{"formula": "bare W(110) versus amorphous Si3N4 with 4.3 NH2 and 4.3 NH per nm²", "case": "initial uptake of HfCl4 after the inhibitor 1,3-diisopropylimidazol-2-ylidene (100 Pa; a full layer wherever it stays), precursor at 10 Pa", "xc": "transition-state theory on rev-vdW-DF2//r2SCAN+rVV10 (no better than guessing on published processes)", "remark": "this method missed its lab check on sticking probabilities; first steps on ideal surfaces, not a film's selectivity; one patch of a glass that a learned potential made; the slab has a lower form; this approach missed its lab check on selectivity; uptake on Si3N4 may be too high; uptake on W(110) may be too high", "log10 of the W(110)/Si3N4 uptake rate ratio at 150 °C": 0.0, "log10 of the W(110)/Si3N4 uptake rate ratio at 250 °C": 0.0, "log10 of the W(110)/Si3N4 uptake rate ratio at 350 °C": -0.5}